First-principles data

| formula | case | method | remark | Bader atomic charge on the reacting Ta centre at the saddle point [e] | Bader atomic charge on the reacting Cl centre at the saddle point [e] | Bader atomic charge on the reacting H centre at the saddle point [e] |
|---|---|---|---|---|---|---|
| α-cristobalite SiO2(101) with a single-silanol density of 4.9 nm⁻² | reaction O-TaCl4* + H → O-TaCl3* + HCl (ligand's removal by a hydrogen atom; following O-H* + TaCl5 → O-TaCl4* + HCl; the grafted Ta is bonded to one O and one OH of the surface), 1.63 nm² cell | r²SCAN+rVV10 | charges from the smooth valence density | 2.64 | -0.45 | 0.05 |